DFT results

## rhombohedral ordered AlP0.5As0.5 (space group R-3m, No. 166), (11-20) slab, 5.4 Å slab
DFT-PBEsol results
surface formation energy: 1.02 J/m2

## tetragonal Al2Ir2La (space group P4/nmm, No. 129), (100) slab, 12.8 Å slab
DFT-HSE06 results
remark: doubtful: it includes the strain energy of another functional's geometry
surface formation energy: 1.68 J/m2

## orthorhombic ordered PtGe0.5Sn0.5 (space group Pmmn, No. 59), (100) slab, 7.9 Å slab
DFT-HSE06 results
remark: doubtful: it includes the strain energy of another functional's geometry
surface formation energy: 1.12 J/m2

## tetragonal FePt2W (space group P4/mmm, No. 123), (110) slab, 7.7 Å slab
DFT-HSE06 results
remark: doubtful: it includes the strain energy of another functional's geometry
surface formation energy: 2.67 J/m2